DFT results

Compound, Space group, Theory, Formation energy per atom [eV atom⁻¹]
Au4Pd4Zr, I4/mmm, r2SCAN meta-GGA, -0.41
Nb2Ti3La2Ba4O18, R-3m, r2SCAN meta-GGA, -3.39